Computed values

When an ordered monolayer of the carboxylic acid C19H38O2 (R-COOH → RCOO* + H*, R = octadecyl, H* on a surface anion) on bare (-111) surface of the monoclinic polymorph of HfO$_{2}$ is calculated with optB88-vdW on rev-vdW-DF2 geometries (remark: this kind of calculation missed its lab check), the coverage Γ with the lowest energy per adsorbed molecule (2.29 or 4.58) is 2.29 molecules/nm².
We ran BEEF-vdW on rev-vdW-DF2 geometries on an ordered monolayer of the carboxylic acid C11H5F17O2 (R-COOH → RCOO* + ½ H2, R = 1H,1H,2H,2H-perfluorodecyl) on bare W(110) substrate (remark: this kind of calculation missed its lab check; at one density or more, a carboxylate has bent over, and binds through its carbon too) and found that its most stable coverage by energy per molecule (among 2.36, 2.83 and 3.54) is 2.83 molecules/nm².
When an ordered monolayer of the phosphonic acid C2H7O3P (R-PO(OH)2 → RPO3H* + ½ H2, R = ethyl) on bare Cu(100) substrate is calculated with r2SCAN+rVV10 on rev-vdW-DF2 geometries (remark: this kind of calculation missed its lab check; at one density or more, a proton has passed between the heads, so the equation gives their average form), the most stable coverage by energy per molecule (among 3.94, 4.51 and 5.26) is 4.51 molecules/nm².
We ran r2SCAN+rVV10 on rev-vdW-DF2 geometries on an ordered monolayer of the phosphonic acid C11H25O3P (R-PO(OH)2 → RPO3H* + ½ H2, R = undecyl) on bare Ru(0001) substrate (remark: this kind of calculation missed its lab check) and found that its most stable coverage by energy per molecule (among 3.17, 3.97 and 4.54) is 4.54 molecules/nm².